Relaxed structures from a DFT study of an O vacancy near the interface of amorphous ZrO2 on amorphous Al2O3

They can include metastable forms and reference structures, such as a clean host or a free molecule. Learned potentials proposed many of the starting structures, and made any amorphous part.

A periodic cell (Al52O157Zr40), relaxed in r2SCAN:
249
Lattice="11 0 0 0 11 0 0 0 23.5601" pbc="T T T"
O 0.702 4.499 0.133
Al 3.282 7.124 0.069
Zr 0.022 6.55 0.155
Zr 4.617 2.246 0.42
Zr 1.113 9.456 0.379
O 9.605 3.084 0.51
O 3.726 5.396 0.538
O 7.089 7.234 0.513
O 2.309 0.141 0.571
Zr 8.122 1.783 0.815
Zr 4.483 9.972 1.029
O 10.104 8.276 1.054
Zr 8.043 8.894 1.067
O 1.673 7.541 1.252
O 4.382 7.759 1.4
O 8.596 10.928 1.423
O 7.441 4.962 1.59
O 0.845 1.925 1.664
O 6.314 9.801 1.749
Zr 5.353 5.773 1.866
O 4.344 1.063 1.989
O 5.002 3.656 1.995
O 10.222 5.851 2.113
Zr 0.001 3.793 2.156
O 0.775 9.788 2.395
O 6.967 1.61 2.589
O 3.344 9.86 2.701
Zr 2.085 0.581 2.767
O 1.62 4.298 3.067
Zr 10.661 8.024 3.063
O 8.505 8.928 3.118
Zr 2.985 7.913 3.228
Zr 8.288 5.328 3.399
O 3.948 6.124 3.36
O 6.656 6.692 3.366
Zr 7.434 10.775 3.431
Zr 5.18 2.374 3.588
O 9.494 3.58 3.571
O 1.279 7.027 3.877
O 3.294 1.587 4.116
O 9.071 0.706 4.233
O 6.948 3.915 4.218
O 9.396 6.944 4.399
O 0.988 0.726 4.481
O 6.076 9.573 4.457
Zr 2.653 4.999 4.602
O 4.403 3.902 4.685
Zr 7.462 7.939 4.877
Zr 8.364 2.491 5.036
O 10.939 8.941 4.967
O 3.446 8.385 5.136
O 6.485 1.444 5.153
Zr 10.43 10.805 5.546
O 1.821 3.404 5.657
O 7.512 5.978 5.711
O 8.517 9.612 5.67
Zr 2.345 1.413 5.987
Zr 5.817 4.748 5.973
Zr 10.862 7.151 6.104
Zr 4.777 9.457 6.13
O 1.568 5.926 6.155
O 4.167 0.425 6.274
O 10.049 1.972 6.286
O 10.161 5.163 6.293
O 4.138 5.907 6.403
O 7.682 3.454 6.718
O 6.497 8.321 6.663
O 1.315 10.864 6.804
O 4.851 3.265 7.188
Zr 0.716 4.134 7.212
Zr 5.778 1.439 7.409
O 1.096 8.098 7.461
O 7.816 0.817 7.63
Zr 8.471 5.238 7.555
Zr 2.874 6.901 7.64
Zr 7.824 9.706 7.581
O 9.951 10.448 7.611
O 9.368 7.313 7.665
O 1.526 2.338 7.926
O 3.75 8.752 7.939
O 5.835 10.382 7.922
O 6.401 5.314 7.973
Zr 9.598 1.609 8.264
O 9.989 3.747 8.439
O 1.482 5.5 8.544
Zr 0.788 9.864 8.498
O 3.935 1.028 8.848
Zr 5.08 4.232 9.032
O 6.164 2.419 9.221
O 4.031 6.071 9.367
O 0.051 0.735 9.547
O 8.339 9.272 9.504
Zr 4.315 10.065 9.495
O 8.578 5.592 9.589
Zr 2.256 1.797 9.787
O 3.188 3.672 9.76
Zr 9.456 7.457 9.931
O 2.246 10.369 9.921
O 8.95 2.161 10.127
O 0.045 8.719 10.058
O 5.693 8.553 10.254
O 2.337 7.467 10.379
Zr 2.098 5.361 10.482
Zr 9.598 4.06 10.632
O 0.809 3.734 10.656
O 5.796 10.978 10.707
Zr 5.647 1.921 11.132
O 5.599 4.074 11.067
O 10.655 6.086 11.107
Zr 4.446 7.244 11.081
Zr 7.267 9.648 11.221
Zr 10.197 0.853 11.482
O 3.721 1.651 11.457
O 8.452 7.881 11.62
Zr 1.561 8.955 11.605
O 1.299 1.454 11.769
O 8.206 0.362 11.948
O 8.245 4.467 12.152
O 3.23 5.865 12.214
O 6.181 6.585 12.234
O 10.174 2.731 12.281
Al 6.522 4.86 12.289
O 10.938 10.122 12.327
Al 0.884 3.188 12.381
Al 2.752 1.244 12.912
Al 10.78 6.291 12.89
O 6.481 2.135 12.964
Al 7.553 7.368 13.137
O 1.144 7.455 13.062
O 0.662 4.784 13.234
O 6.959 9.125 13.189
O 2.138 10.471 13.38
Al 8.117 1.361 13.537
O 2.226 2.913 13.554
O 9.108 6.331 13.697
O 4.257 0.657 13.826
Al 2.758 6.589 13.801
O 9.811 0.752 13.879
O 6.624 4.639 14.054
Al 8.408 4.571 14.144
O 3.596 8.2 14.085
Al 0.322 10.684 14.07
Al 5.626 1.548 14.425
Al 3.593 10.025 14.425
O 8.653 2.842 14.475
O 7.032 0.484 14.74
O 4.389 5.881 14.666
Al 1.53 4.084 14.85
O 6.784 7.33 14.919
Al 6.86 9.715 14.86
O 0.862 1.197 15.077
Al 10.225 2.128 15.104
Al 4.925 7.545 15.177
Al 5.405 4.634 15.312
O 1.962 5.825 15.255
O 5.185 9.505 15.447
O 10.823 9.643 15.403
O 10.839 3.826 15.51
O 5.215 2.841 15.567
O 8.233 9.183 15.835
O 3.048 10.778 15.948
O 8.428 5.215 15.973
Al 8.207 7.311 16.092
Al 2.189 1.326 16.229
O 2.392 3.183 16.176
O 9.982 7.08 16.389
O 9.643 1.223 16.515
Al 9.328 10.422 16.547
Al 10.239 5.184 16.614
Al 0.059 8.453 16.687
O 4.322 7.378 16.844
Al 2.256 6.242 16.994
O 5.849 4.896 17.067
Al 4.346 10.296 17.167
Al 5.491 2.418 17.331
O 1.628 7.913 17.335
O 5.27 0.747 17.409
O 7.237 2.847 17.537
Al 7.638 4.655 17.506
O 0.712 5.496 17.544
O 7.356 7.162 17.678
Al 8.502 1.655 17.754
O 10.345 9.689 17.82
O 8.018 10.975 17.812
O 2.464 1.533 17.939
Al 2.518 3.377 17.967
Al 5.612 7.629 17.998
O 9.567 4.363 18.109
O 3.185 5.173 18.078
O 5.548 9.355 18.2
O 2.977 10.062 18.389
O 4.39 3.159 18.593
Al 4.895 4.98 18.639
Al 2.134 8.648 18.872
Al 6.906 10.218 18.907
O 1.144 3.534 19.139
Al 0.131 5.041 19.219
O 7.597 5.108 19.25
O 9.114 2.052 19.329
Al 2.668 0.493 19.445
O 5.305 6.587 19.361
Al 10.681 10.365 19.425
Al 8.001 6.944 19.455
O 0.841 0.62 19.745
O 9.733 6.833 19.652
O 7.668 8.828 19.709
Al 8.794 3.832 19.777
O 0.678 8.974 19.838
O 1.119 6.228 20.161
O 3.046 7.907 20.157
O 6.683 0.415 20.271
Al 0.974 2.294 20.39
O 2.727 1.986 20.474
O 5.327 4.43 20.452
Al 3.956 3.202 20.573
Al 0.002 7.539 20.595
O 9.433 10.777 20.573
Al 8.242 1.272 20.719
O 10.235 4.235 20.739
O 3.734 10.622 20.755
Al 2.685 6.298 20.996
O 7.815 3.037 21.06
Al 5.701 6.074 21.179
O 7.258 6.938 21.182
O 2.963 4.514 21.337
Al 5.257 0.278 21.44
Al 7.235 8.675 21.415
Al 3.95 8.868 21.379
O 5.046 2.215 21.589
O 5.65 9.353 21.701
Al 6.354 3.457 21.846
O 4.308 6.944 21.936
O 0.416 2.396 22.094
O 0.042 8.056 22.297
Al 9.504 10.615 22.325
O 8.434 0.995 22.491
Al 10.319 3.843 22.546
O 6.349 5.062 22.606
O 1.934 6.341 22.648
O 8.387 9.276 22.602
O 9.391 5.492 22.942
O 3.096 8.919 23.033
Al 2.466 4.536 23.106
O 0.038 10.947 23.078
O 5.089 0.348 23.22
O 2.733 2.764 23.432
Al 1.245 1.52 23.488
O 6.564 2.694 23.503
Al 7.726 5.691 23.519

A periodic cell (Al52O157Zr40, charge +1, net moment 1 μB), relaxed in r2SCAN:
249
Lattice="11 0 0 0 11 0 0 0 23.5601" pbc="T T T"
Al 3.332 7.104 0.03
O 0.758 4.477 0.11
Zr 0.078 6.526 0.113
Zr 1.177 9.444 0.342
Zr 4.655 2.24 0.396
O 2.379 0.134 0.532
O 9.664 3.077 0.487
O 3.761 5.378 0.519
O 7.161 7.241 0.482
Zr 8.17 1.81 0.775
Zr 4.563 9.957 0.973
O 10.161 8.218 1.077
Zr 8.132 8.86 1.108
O 1.718 7.542 1.206
O 4.46 7.727 1.352
O 8.65 10.949 1.443
O 7.525 4.946 1.504
O 0.898 1.879 1.634
O 6.375 9.775 1.744
Zr 5.431 5.739 1.812
O 4.423 1.068 1.979
O 5.075 3.657 1.959
Zr 0.079 3.744 2.143
O 10.343 5.792 2.082
O 0.848 9.783 2.356
O 7.081 1.69 2.589
O 3.428 9.853 2.636
Zr 2.141 0.543 2.723
Zr 10.873 7.894 3.031
O 1.662 4.159 3.162
Zr 3.176 7.879 3.167
O 8.588 8.984 3.174
Zr 8.374 5.306 3.294
O 6.796 6.693 3.305
Zr 7.53 10.837 3.339
O 4.109 6.08 3.362
O 9.552 3.516 3.531
Zr 5.228 2.399 3.565
O 1.538 6.889 3.706
O 3.33 1.569 4.092
O 7.049 3.99 4.226
O 9.489 6.886 4.311
O 1.048 0.711 4.487
O 6.303 9.685 4.519
O 9.045 0.553 4.555
Zr 2.658 5.064 4.615
O 4.444 3.904 4.651
Zr 7.533 7.947 4.85
O 0.221 8.843 4.864
O 3.643 8.418 5.048
O 6.506 1.54 5.126
Zr 8.439 2.528 5.097
Zr 10.648 10.62 5.534
O 1.974 3.436 5.832
O 7.44 6.102 5.827
Zr 2.458 1.433 5.95
Zr 5.818 4.779 5.938
O 8.988 9.007 5.954
O 1.387 5.992 6.084
Zr 4.863 9.514 6.127
O 4.281 0.485 6.24
Zr 10.566 7.245 6.222
O 10.132 2.365 6.297
O 9.963 5.247 6.325
O 4.01 5.886 6.372
O 7.504 3.465 6.726
O 6.566 8.476 6.684
O 1.411 10.898 6.838
O 4.811 3.261 7.14
Zr 0.535 4.169 7.097
Zr 5.971 1.567 7.264
O 7.997 0.887 7.455
O 0.992 8.141 7.47
Zr 2.753 6.901 7.573
Zr 7.943 9.789 7.596
O 10.074 10.519 7.612
Zr 8.333 5.264 7.697
O 9.312 7.227 7.908
O 3.706 8.815 7.87
O 5.891 10.543 7.943
O 6.274 5.338 8.001
O 1.047 2.399 8.1
Zr 9.875 1.671 8.251
O 9.826 3.886 8.503
O 1.359 5.527 8.497
Zr 0.891 9.852 8.573
O 3.603 1.037 8.771
Zr 4.948 4.194 8.979
O 6.066 2.405 9.212
O 3.912 6.07 9.324
Zr 4.312 10.189 9.343
O 8.221 9.313 9.516
O 0.135 0.623 9.649
O 3.053 3.703 9.695
O 8.403 5.616 9.746
Zr 2.102 1.868 9.839
Zr 9.38 7.457 10.016
O 9.049 2.088 10.072
O 10.994 8.741 10.083
O 2.325 10.204 10.103
Zr 1.968 5.402 10.42
O 2.294 7.499 10.419
O 5.432 8.659 10.379
O 5.689 0.055 10.684
O 0.736 3.746 10.708
Zr 9.53 4.058 10.653
O 5.506 4.124 11.046
O 10.606 6.094 11.133
Zr 4.401 7.104 11.082
Zr 5.567 1.984 11.163
Zr 7.138 9.702 11.251
Zr 10.129 0.841 11.513
O 3.638 1.73 11.458
O 8.359 7.964 11.664
Zr 1.438 8.939 11.685
O 1.216 1.457 11.835
O 8.113 0.386 11.96
O 8.182 4.421 12.178
O 3.141 5.83 12.208
O 6.139 6.576 12.218
O 10.089 2.724 12.292
Al 6.476 4.848 12.288
Al 0.8 3.201 12.428
O 10.848 10.076 12.373
Al 2.695 1.272 12.928
Al 10.71 6.278 12.934
O 6.414 2.166 12.986
O 1.078 7.433 13.107
Al 7.473 7.393 13.156
O 6.826 9.15 13.199
O 0.551 4.771 13.29
O 2.098 10.449 13.355
Al 8.06 1.387 13.557
O 2.175 2.939 13.568
O 9.028 6.339 13.688
O 4.199 0.663 13.822
Al 2.725 6.576 13.81
O 9.765 0.758 13.871
O 6.573 4.659 14.056
O 3.548 8.206 14.085
Al 0.274 10.687 14.09
Al 8.351 4.571 14.159
Al 5.563 1.555 14.45
Al 3.541 10.024 14.436
O 8.607 2.846 14.505
O 6.98 0.5 14.744
O 4.351 5.899 14.659
Al 1.489 4.076 14.879
O 6.74 7.335 14.921
Al 6.81 9.735 14.877
O 0.831 1.191 15.068
Al 10.185 2.127 15.119
Al 4.884 7.559 15.184
Al 5.365 4.652 15.32
O 1.934 5.811 15.262
O 10.793 9.636 15.412
O 10.81 3.801 15.548
O 5.136 9.51 15.458
O 5.169 2.867 15.567
O 8.202 9.181 15.812
O 2.993 10.761 15.95
O 8.401 5.219 15.972
Al 8.186 7.303 16.081
Al 2.155 1.315 16.238
O 2.365 3.169 16.183
O 9.966 7.071 16.369
O 9.613 1.197 16.51
Al 10.216 5.178 16.621
Al 9.303 10.399 16.552
Al 0.044 8.439 16.688
O 4.319 7.383 16.857
Al 2.23 6.229 16.998
O 5.839 4.903 17.068
Al 4.335 10.287 17.153
O 5.238 0.755 17.322
Al 5.471 2.421 17.318
O 1.62 7.907 17.323
O 7.217 2.838 17.537
Al 7.625 4.644 17.509
O 0.689 5.495 17.547
O 7.359 7.17 17.68
Al 8.474 1.635 17.751
O 10.322 9.664 17.823
O 7.998 10.951 17.812
O 2.46 1.52 17.941
Al 2.517 3.364 17.967
Al 5.617 7.634 18.002
O 9.549 4.347 18.1
O 3.177 5.171 18.074
O 5.556 9.363 18.205
O 2.986 10.051 18.384
O 4.38 3.154 18.589
Al 4.888 4.982 18.635
Al 2.145 8.635 18.856
Al 6.929 10.179 18.933
O 1.147 3.526 19.13
Al 0.13 5.033 19.221
O 9.117 2.031 19.313
O 7.6 5.104 19.253
Al 2.678 0.476 19.442
O 5.322 6.584 19.363
Al 10.691 10.35 19.414
Al 8.015 6.929 19.458
O 9.749 6.812 19.645
O 0.85 0.602 19.739
O 7.676 8.795 19.743
Al 8.801 3.814 19.763
O 0.693 8.962 19.821
O 3.065 7.895 20.137
O 1.131 6.216 20.154
O 6.703 0.401 20.266
Al 0.986 2.278 20.37
O 5.346 4.415 20.434
O 2.739 1.968 20.469
Al 3.971 3.183 20.552
Al 0.018 7.531 20.581
O 9.443 10.751 20.563
Al 8.264 1.256 20.711
O 10.247 4.211 20.72
O 3.766 10.607 20.742
O 7.831 3.021 21.049
Al 2.706 6.285 20.965
Al 5.722 6.058 21.161
O 7.297 6.905 21.214
O 2.986 4.503 21.307
Al 5.284 0.271 21.425
Al 3.985 8.852 21.353
Al 7.267 8.647 21.461
O 5.062 2.204 21.572
O 5.678 9.336 21.717
Al 6.367 3.449 21.821
O 4.336 6.932 21.913
O 0.447 2.381 22.075
O 0.073 8.055 22.282
Al 9.544 10.6 22.313
O 8.479 0.984 22.479
Al 10.366 3.829 22.523
O 6.349 5.051 22.6
O 1.974 6.328 22.621
O 8.427 9.271 22.636
O 9.446 5.484 22.902
O 3.146 8.904 23.011
Al 2.509 4.52 23.076
O 0.085 10.932 23.056
O 5.16 0.354 23.204
O 2.773 2.751 23.408
Al 7.77 5.711 23.426
Al 1.292 1.498 23.451
O 6.598 2.687 23.474

A periodic cell (Al52O157Zr40, charge +2), relaxed in r2SCAN:
249
Lattice="11 0 0 0 11 0 0 0 23.5601" pbc="T T T"
Al 3.321 7.102 0.039
O 0.754 4.471 0.109
Zr 0.07 6.519 0.108
Zr 1.171 9.435 0.334
Zr 4.653 2.229 0.383
O 2.38 0.121 0.541
O 9.664 3.072 0.486
O 3.754 5.379 0.529
O 7.136 7.244 0.477
Zr 8.171 1.803 0.769
Zr 4.554 9.954 0.988
O 10.148 8.206 1.081
Zr 8.124 8.855 1.11
O 1.699 7.538 1.214
O 4.447 7.729 1.367
O 8.645 10.941 1.449
O 7.526 4.955 1.481
O 0.894 1.865 1.63
Zr 5.434 5.737 1.795
O 6.369 9.775 1.753
O 5.08 3.653 1.948
O 4.425 1.06 1.976
Zr 0.085 3.729 2.128
O 10.341 5.779 2.08
O 0.847 9.779 2.353
O 7.091 1.689 2.592
Zr 2.137 0.532 2.719
O 3.44 9.849 2.683
Zr 10.89 7.889 3.021
O 1.673 4.137 3.156
Zr 3.191 7.875 3.201
O 8.582 8.984 3.181
Zr 8.396 5.306 3.254
O 6.81 6.684 3.308
Zr 7.532 10.833 3.338
O 4.125 6.079 3.371
Zr 5.234 2.392 3.544
O 9.563 3.513 3.523
O 1.553 6.877 3.702
O 3.331 1.569 4.085
O 7.07 3.992 4.215
O 9.498 6.884 4.308
O 1.052 0.708 4.49
O 6.288 9.671 4.516
O 9.053 0.552 4.56
O 4.457 3.896 4.633
Zr 2.667 5.045 4.592
Zr 7.539 7.937 4.84
O 0.233 8.845 4.858
O 6.52 1.535 5.123
Zr 8.456 2.532 5.08
O 3.614 8.351 5.14
Zr 10.653 10.62 5.533
O 1.975 3.441 5.85
O 7.446 6.107 5.847
Zr 2.474 1.44 5.931
Zr 5.851 4.758 5.909
O 8.999 9.002 5.955
O 1.403 6.001 6.075
Zr 4.879 9.517 6.122
O 4.29 0.481 6.236
Zr 10.558 7.269 6.222
O 10.139 2.384 6.305
O 9.977 5.27 6.349
O 4.035 5.843 6.371
O 7.515 3.463 6.718
O 6.575 8.474 6.687
O 1.415 10.922 6.85
O 4.808 3.231 7.098
Zr 0.545 4.193 7.109
Zr 5.994 1.553 7.237
O 8.006 0.876 7.468
Zr 2.787 6.936 7.467
O 0.996 8.166 7.464
Zr 7.95 9.774 7.602
O 10.082 10.512 7.625
Zr 8.332 5.278 7.705
O 9.306 7.255 7.918
O 3.716 8.823 7.894
O 5.887 10.532 7.935
O 6.275 5.318 8.005
O 1.027 2.434 8.134
Zr 9.876 1.68 8.249
O 9.826 3.906 8.512
O 1.402 5.616 8.514
Zr 0.911 9.875 8.566
O 3.565 1.03 8.78
Zr 4.916 4.165 8.915
O 6.051 2.429 9.191
O 3.942 6.089 9.303
Zr 4.305 10.203 9.35
O 8.164 9.283 9.533
O 0.132 0.624 9.658
O 3.031 3.734 9.708
O 8.41 5.642 9.761
Zr 2.083 1.886 9.85
Zr 9.379 7.473 10.023
O 9.048 2.099 10.077
O 0.035 8.722 10.098
O 2.327 10.197 10.15
Zr 1.927 5.422 10.43
O 5.749 0.101 10.607
O 5.23 8.726 10.637
O 0.742 3.755 10.714
Zr 9.534 4.067 10.655
O 2.468 7.575 10.673
O 5.492 4.193 11.015
Zr 5.563 2.009 11.143
O 10.646 6.101 11.126
Zr 4.487 6.925 11.055
Zr 7.118 9.719 11.291
Zr 10.11 0.867 11.521
O 3.643 1.728 11.452
O 8.383 7.988 11.683
Zr 1.386 8.99 11.719
O 1.212 1.46 11.839
O 8.097 0.396 11.971
O 8.193 4.398 12.173
O 3.193 5.772 12.203
O 6.204 6.558 12.196
O 10.099 2.742 12.298
Al 6.5 4.815 12.293
Al 0.809 3.207 12.438
O 10.789 10.079 12.389
Al 2.695 1.28 12.926
Al 10.727 6.281 12.939
O 6.388 2.187 12.977
O 1.085 7.443 13.123
Al 7.508 7.393 13.171
O 6.845 9.149 13.22
O 0.591 4.786 13.278
O 2.088 10.436 13.323
Al 8.041 1.405 13.566
O 2.184 2.938 13.57
O 9.048 6.324 13.677
O 4.184 0.661 13.821
Al 2.739 6.561 13.794
O 9.752 0.779 13.868
O 3.592 8.208 13.952
O 6.586 4.671 14.057
Al 0.24 10.698 14.103
Al 8.361 4.579 14.179
Al 3.539 10.017 14.416
Al 5.539 1.565 14.46
O 8.596 2.853 14.512
O 4.362 5.917 14.632
O 6.963 0.514 14.734
Al 1.499 4.075 14.886
O 6.754 7.323 14.916
Al 6.806 9.754 14.888
O 0.824 1.19 15.06
Al 10.177 2.136 15.124
Al 4.898 7.572 15.149
Al 5.372 4.676 15.316
O 1.955 5.81 15.258
O 5.121 9.499 15.425
O 10.776 9.639 15.415
O 5.155 2.9 15.547
O 10.805 3.815 15.527
O 8.188 9.19 15.824
O 2.956 10.719 15.931
O 8.401 5.223 15.976
Al 8.18 7.314 16.099
Al 2.149 1.296 16.237
O 2.355 3.153 16.183
O 9.961 7.077 16.368
O 9.604 1.199 16.509
Al 10.212 5.183 16.622
Al 9.294 10.401 16.566
Al 0.041 8.442 16.692
O 4.322 7.399 16.825
Al 2.227 6.228 16.999
O 5.84 4.915 17.064
Al 4.318 10.279 17.136
O 5.209 0.762 17.194
Al 5.459 2.425 17.293
O 1.619 7.907 17.32
O 7.204 2.835 17.526
Al 7.623 4.639 17.509
O 0.686 5.494 17.542
O 7.354 7.177 17.687
Al 8.463 1.636 17.751
O 10.317 9.664 17.827
O 7.988 10.952 17.818
O 2.461 1.504 17.938
Al 2.519 3.352 17.965
Al 5.608 7.64 17.993
O 9.545 4.34 18.095
O 3.18 5.167 18.064
O 5.558 9.377 18.186
O 2.989 10.047 18.383
O 4.38 3.144 18.577
Al 4.889 4.979 18.631
Al 2.143 8.632 18.858
Al 6.936 10.163 18.945
O 1.149 3.522 19.123
Al 0.132 5.026 19.219
O 9.106 2.03 19.312
O 7.597 5.098 19.252
Al 2.671 0.47 19.447
O 5.318 6.587 19.358
Al 10.689 10.348 19.418
Al 8.008 6.92 19.464
O 9.742 6.808 19.647
O 0.845 0.601 19.741
Al 8.799 3.811 19.764
O 7.665 8.777 19.757
O 0.69 8.959 19.821
O 3.061 7.89 20.137
O 1.127 6.212 20.154
O 6.694 0.398 20.262
Al 0.983 2.279 20.369
O 5.341 4.41 20.424
O 2.737 1.966 20.464
Al 3.967 3.181 20.552
Al 0.013 7.527 20.579
O 9.433 10.744 20.559
Al 8.257 1.252 20.711
O 10.251 4.202 20.715
O 3.757 10.601 20.747
Al 2.699 6.282 20.969
O 7.833 3.021 21.057
Al 5.707 6.053 21.16
O 7.294 6.886 21.234
O 2.985 4.5 21.311
Al 5.278 0.259 21.426
Al 3.977 8.845 21.357
Al 7.258 8.632 21.476
O 5.057 2.2 21.575
O 5.672 9.329 21.715
Al 6.363 3.443 21.821
O 4.327 6.929 21.918
O 0.445 2.376 22.075
O 0.069 8.055 22.282
Al 9.542 10.59 22.308
O 8.475 0.973 22.478
Al 10.362 3.822 22.518
O 6.322 5.042 22.604
O 1.968 6.325 22.626
O 8.424 9.262 22.641
O 9.44 5.481 22.893
O 3.138 8.898 23.018
Al 2.506 4.515 23.078
O 0.084 10.928 23.052
O 5.152 0.34 23.205
Al 1.29 1.488 23.446
O 2.769 2.745 23.41
Al 7.756 5.726 23.39
O 6.597 2.677 23.474

A periodic cell (Al52O157Zr40), relaxed in r2SCAN:
249
Lattice="11 0 0 0 11 0 0 0 23.5601" pbc="T T T"
O 0.743 4.467 0.098
Zr 0.058 6.515 0.109
Al 3.31 7.097 0.056
Zr 1.155 9.442 0.349
Zr 4.642 2.242 0.413
O 2.37 0.118 0.528
O 9.654 3.063 0.494
O 3.745 5.373 0.531
O 7.134 7.233 0.464
Zr 8.152 1.802 0.782
Zr 4.528 9.956 0.99
O 10.119 8.189 1.091
Zr 8.101 8.845 1.129
O 1.655 7.537 1.204
O 4.438 7.719 1.378
O 8.623 10.938 1.435
O 7.523 4.943 1.516
O 0.894 1.871 1.624
Zr 5.438 5.72 1.815
O 6.339 9.77 1.755
O 4.369 1.067 1.987
O 5.065 3.644 1.967
O 10.363 5.769 2.082
Zr 0.075 3.728 2.15
O 0.816 9.8 2.335
O 7.045 1.672 2.577
Zr 2.126 0.542 2.744
O 3.405 9.833 2.673
Zr 10.934 7.856 3.01
O 1.688 4.135 3.128
O 8.554 9.009 3.186
Zr 8.379 5.315 3.322
O 6.825 6.723 3.276
Zr 3.268 7.876 3.267
O 4.184 6.062 3.401
Zr 7.511 10.837 3.357
O 9.556 3.519 3.544
Zr 5.222 2.363 3.592
O 1.625 6.871 3.687
O 3.391 1.446 4.177
O 7.045 3.975 4.21
O 9.52 6.894 4.283
O 1 0.777 4.426
O 9.027 0.566 4.545
O 6.276 9.688 4.536
O 4.439 3.863 4.648
Zr 2.672 5.029 4.605
Zr 7.555 7.957 4.85
O 0.265 8.817 4.818
Zr 8.452 2.52 5.12
O 6.487 1.533 5.158
O 3.684 8.376 5.17
Zr 10.66 10.596 5.489
O 1.962 3.443 5.808
O 7.482 6.089 5.762
Zr 5.846 4.764 5.907
O 9.033 9.017 5.927
Zr 2.438 1.425 5.996
O 1.417 5.991 6.058
Zr 10.598 7.293 6.244
Zr 4.923 9.543 6.205
O 10.16 2.413 6.286
O 4.032 5.845 6.333
O 10.006 5.293 6.359
O 4.248 0.478 6.487
O 7.543 3.495 6.715
O 6.62 8.477 6.699
O 1.387 10.844 6.668
O 4.852 3.242 7.112
Zr 0.575 4.195 7.117
O 8.065 0.903 7.426
Zr 6.036 1.572 7.363
O 1.038 8.162 7.428
Zr 2.782 6.957 7.47
Zr 8.033 9.794 7.616
O 10.141 10.543 7.587
Zr 8.36 5.278 7.697
O 6.286 5.381 7.944
O 9.303 7.29 7.904
O 3.659 8.874 7.903
O 1.126 2.362 8.045
O 6.014 10.519 8
Zr 9.976 1.645 8.22
O 9.881 3.899 8.498
O 1.391 5.642 8.505
Zr 1.119 9.955 8.567
Zr 4.946 4.213 8.905
O 4.164 1.312 9.175
O 6.321 2.597 9.191
O 3.96 6.106 9.242
Zr 4.295 10.274 9.353
O 8.274 9.34 9.549
O 3.043 3.745 9.617
O 0.235 0.575 9.652
O 8.456 5.637 9.726
Zr 2.187 1.736 9.849
O 9.147 2.057 10.029
Zr 9.458 7.495 10.013
O 0.113 8.704 10.068
Zr 1.981 5.362 10.407
O 5.332 8.666 10.491
O 2.527 10.272 10.485
Zr 9.554 4.05 10.633
O 0.757 3.744 10.711
O 2.53 7.576 10.652
O 5.691 0.041 10.854
Zr 5.464 1.996 10.985
O 5.449 4.277 10.977
Zr 4.517 6.933 11.005
O 10.653 6.085 11.128
Zr 7.151 9.702 11.27
Zr 10.155 0.831 11.495
O 3.588 1.887 11.569
O 8.398 7.947 11.657
Zr 1.417 8.99 11.687
O 8.15 0.374 11.942
O 1.193 1.439 11.867
O 8.193 4.412 12.155
O 3.183 5.762 12.187
O 6.198 6.547 12.217
O 10.082 2.726 12.276
Al 6.485 4.791 12.273
Al 0.8 3.186 12.428
O 10.797 10.062 12.394
O 6.376 2.203 12.851
Al 10.74 6.274 12.928
Al 2.663 1.268 12.959
O 1.104 7.415 13.137
Al 7.516 7.376 13.15
O 6.878 9.13 13.214
O 0.559 4.76 13.294
O 2.042 10.452 13.43
Al 8.049 1.419 13.486
O 2.123 2.909 13.624
O 9.053 6.321 13.686
O 4.174 0.646 13.817
Al 2.722 6.561 13.77
O 9.753 0.777 13.87
O 6.574 4.638 14.046
O 3.591 8.213 13.973
Al 8.356 4.575 14.146
Al 0.24 10.688 14.106
Al 5.541 1.603 14.32
Al 3.53 10.027 14.439
O 8.585 2.851 14.483
O 4.351 5.899 14.628
O 6.942 0.541 14.669
Al 1.465 4.074 14.89
O 6.744 7.298 14.912
Al 6.798 9.782 14.856
O 0.788 1.175 15.128
Al 10.155 2.124 15.12
Al 4.894 7.559 15.136
Al 5.356 4.648 15.297
O 1.946 5.804 15.258
O 5.131 9.507 15.443
O 10.745 9.634 15.425
O 5.154 2.85 15.531
O 10.782 3.803 15.553
O 8.158 9.198 15.822
O 8.388 5.212 15.974
O 2.998 10.763 15.966
Al 8.158 7.316 16.085
O 2.345 3.168 16.2
Al 2.135 1.312 16.251
O 9.934 7.079 16.385
O 9.561 1.198 16.507
Al 10.193 5.18 16.623
Al 9.28 10.399 16.558
Al 0.019 8.44 16.697
O 4.298 7.381 16.813
Al 2.22 6.23 16.988
O 5.814 4.897 17.052
Al 4.321 10.287 17.166
Al 5.447 2.408 17.289
O 1.6 7.908 17.325
O 5.233 0.741 17.398
O 7.19 2.836 17.525
Al 7.6 4.638 17.497
O 0.673 5.5 17.542
O 7.331 7.17 17.679
Al 8.434 1.626 17.754
O 10.3 9.668 17.833
O 7.971 10.942 17.824
O 2.449 1.516 17.953
Al 2.505 3.362 17.974
Al 5.583 7.618 17.979
O 9.54 4.346 18.109
O 3.159 5.176 18.078
O 5.526 9.342 18.208
O 2.966 10.044 18.395
O 4.366 3.154 18.577
Al 4.871 4.971 18.627
Al 2.121 8.63 18.864
Al 6.89 10.176 18.937
O 1.135 3.525 19.133
Al 0.112 5.026 19.216
O 7.577 5.098 19.24
O 9.087 2.026 19.31
O 5.293 6.575 19.35
Al 10.67 10.349 19.425
Al 2.665 0.471 19.45
Al 7.986 6.931 19.452
O 9.721 6.81 19.643
O 0.834 0.599 19.745
O 7.653 8.798 19.747
Al 8.781 3.811 19.761
O 0.668 8.956 19.826
O 3.04 7.892 20.146
O 1.106 6.21 20.16
O 6.68 0.394 20.279
Al 0.972 2.276 20.373
O 5.33 4.409 20.434
O 2.725 1.966 20.472
Al 3.958 3.179 20.556
Al 10.989 7.524 20.582
O 9.424 10.749 20.574
Al 8.242 1.25 20.714
O 10.231 4.198 20.72
O 3.743 10.601 20.758
O 7.812 3.019 21.047
Al 2.685 6.281 20.972
Al 5.7 6.051 21.161
O 7.27 6.899 21.2
O 2.971 4.5 21.309
Al 5.264 0.264 21.441
Al 3.966 8.841 21.366
Al 7.246 8.64 21.468
O 5.046 2.199 21.577
O 5.657 9.33 21.722
Al 6.35 3.442 21.826
O 4.319 6.925 21.916
O 0.435 2.37 22.076
O 0.037 8.044 22.28
Al 9.516 10.594 22.326
O 8.457 0.984 22.481
Al 10.351 3.816 22.528
O 6.333 5.045 22.602
O 1.963 6.327 22.628
O 8.4 9.266 22.648
O 9.422 5.465 22.9
O 3.132 8.889 23.027
Al 2.495 4.515 23.081
O 0.065 10.927 23.053
O 5.146 0.349 23.221
O 2.765 2.746 23.404
Al 7.755 5.697 23.438
Al 1.286 1.488 23.451
O 6.585 2.684 23.476
